Task: estimate the r2SCAN meta-GGA result for Mn2Pd3Fe3 [#47] (ε_biax = -1.6% in the (001) plane) (remark: not the ground state).
Answer: net moment 2.27 μB/atom

Task: estimate the HSE06 hybrid DFT result for TlU2Se6 [#71] (ε_biax = +1.2% in the (001) plane).
Answer: net moment 0.48 μB/atom

Q: What does r2SCAN meta-GGA give for Ni2AuCuCo [#99] (ε_biax = +0.8% in the (001) plane)?
A: The net moment is 0.58 μB/atom.

Task: estimate the PBE0-1/3 result for vanadium monoselenide [#63].
Answer: net moment 0.00 μB/atom

Task: estimate the DFT-LDA result for PtNp [#63] ((001)-plane biaxial strain: +3%, cell clamped out of plane).
Answer: net moment 1.95 μB/atom

Task: estimate the HSE06 hybrid DFT result for FeBaS2O8 [#164] (uniaxial [0001] strain of -0.75%).
Answer: net moment 0.33 μB/atom

Task: estimate the HSE06 hybrid DFT result for InPd6Gd2 [#164] (uniaxial [0001] strain of -1.5%).
Answer: net moment 1.60 μB/atom

Task: estimate the r2SCAN meta-GGA result for C15 uranium dialuminide (uniaxial [001] strain of +0.8%).
Answer: net moment 1.00 μB/atom

Task: estimate the r2SCAN+rVV10 result for CrPdSe4 [#10] (magnetic moments reversed on every other (010) plane).
Answer: net moment 0.00 μB/atom

Q: What does DFT (PBEsol) give for VBaSe2H [#123] (remark: not the ground state)?
A: The net moment is 0.00 μB/atom.

Task: estimate the HSE12s result for Ni4EuSb2 [#136].
Answer: net moment 1.40 μB/atom

Q: What does MS-B86bl give for BiNiO3 [R3m] (on the lattice of BiFeO3)?
A: The net moment is 0.20 μB/atom.

Task: estimate the HSE06 hybrid DFT result for Co3Ir [#44].
Answer: net moment 1.69 μB/atom

Experimentally, MnSe2 (P-3m1) has a saturation moment per atom of 1.3 μB (monolayer, film, approximate, MBE-grown on GaSe-seeded GaAs).
Q: What does DFT (PBEsol) give for manganese diselenide [#65]?
A: The net moment is 0.00 μB/atom.

Q: What does r2SCAN meta-GGA give for Co6TiSi5 [#65] (at 6 GPa)?
A: The net moment is 0.50 μB/atom.

Q: What does HSE06 hybrid DFT give for Gd4BiSbS4 [P4/mmm]?
A: The net moment is 2.81 μB/atom.